Calculated properties

[DFT (PBEsol)] CaLaAuGa (No. 216): cell volume per atom = 25 Å^3/atom